DFT results

Within r²SCAN, an O atom (bonded to 2 In, 1 Ga and 1 Zn; 2.93 Å from the defect) at interstitial H (charge -1; as H on metal; nearest metals Ga at 1.6 Å, Zn at 1.8 Å, Ga at 3.0 Å, Zn at 3.2 Å and Ga at 3.3 Å) in underdense amorphous InGaZnO4 of density 5.24 g/cm³ (remark: not checked against measurements; a learned potential made the glass; usually not the lowest form at this charge; without the cell's charged background, about 0.2 eV higher per unit of positive charge; with the core hole its sign may differ) is found to have an initial-state O 1s binding-energy shift (relative to its element's mean in the defect-free film) of 0.17 eV and an initial-state O 1s binding-energy shift (relative to the same atom without the defect) of 0.08 eV.